formula; space group; theory; E_form [eV per atom]
Pb2SrCaTe4; P2/m; MACE-MPA-0 (machine-learned potential); -1.06
bismuth niobate; I4_1/a, no. 88; r²SCAN; -2.33
YAgS2; P2/m, no. 10; SevenNet-0 (machine-learned potential); -1.33
Hf2Ni2Au; P4/mbm, no. 127; GGA-PBEsol; -0.62
ZnSnPSb; Cc, no. 9; rMS-RPBEl; -0.07
Sc3Se; Cmcm; SevenNet-l3i5 (machine-learned potential); -0.80
CaMgV4O10; Amm2; GGA-PBEsol; -2.53
La2TaNbO8; Cm; HSE; -3.35